6H-SiC (P63mc) (+3% biaxial strain in the (0001) plane) was studied in PET-OMAD-S+D3(BJ) (machine-learned potential), where its energy relative to the unstrained cell equals 31.45 meV/atom and its mean in-plane stress, positive in tension equals 15.60 GPa.

Within PET-MAD-S 1.6 (machine-learned potential), InAl5N6 (P3m1) (+5.4% shear strain between [1-100] and [11-20]) is found to have an energy relative to the unstrained cell of 11.39 meV/atom and a shear stress of 6.029 GPa.

CrNbW2N4 (P3m1) (under biaxial strain of +2% in the (0001) plane, other dimensions fixed) was studied in PET-OMat-S (machine-learned potential), where its energy relative to the unstrained cell equals 17.40 meV/atom and its mean in-plane stress, positive in tension equals 13.20 GPa.

Cr3Si (trichromium silicide) (Fm-3m) (+1% equibiaxial strain in (110)) was studied in MACE-MPA-0 (machine-learned potential), where its energy relative to the unstrained cell equals 1.940 meV/atom and its mean in-plane stress, positive in tension equals 2.675 GPa.

Al2Ga2InAs5 (Cm) (uniaxial [010] strain of +2%, laterally clamped) was studied in PET-OMAD-S (machine-learned potential), where its energy relative to the unstrained cell equals 3.180 meV/atom and its uniaxial stress, positive in tension equals 2.131 GPa.

Within PET-MAD-S 1.6 (machine-learned potential), theta-tantalum mononitride (under biaxial strain of -4.5% in the (0001) plane, other dimensions fixed) is found to have an energy relative to the unstrained cell of 106.9 meV/atom and a mean in-plane stress, positive in tension of -40.01 GPa.

L10 PtZn (P4/mmm) (+1% biaxial strain in the (001) plane) was studied in PET-OMat-S (machine-learned potential), where its energy relative to the unstrained cell equals 1.534 meV/atom and its mean in-plane stress, positive in tension equals 1.657 GPa.

W3Mo (P2/m) (+1.5% shear strain between [001] and [010]) was studied in EAM (force field), where its energy relative to the unstrained cell equals 1.641 meV/atom and its shear stress equals 2.209 GPa.